Crystal  Space group  Functional  Cell volume per atom [A^3/atom]
Ce3Os  Pnma  DFT-r2SCAN  28